wurtzite GaN (P63mc), Be on Ga's site next to a vacancy of N, net spin 1 μB at charge +1 and 0 μB at charge 0
functional: HSE
remark: one charge is never the lowest (negative U); such energies were too low in their lab check
vertical emission energy if radiative (electron capture at charge +1): 1.32 eV
vertical photoionization energy (electron release from charge 0): 3.19 eV
vertical photoionization energy (hole release from charge +1): 1.90 eV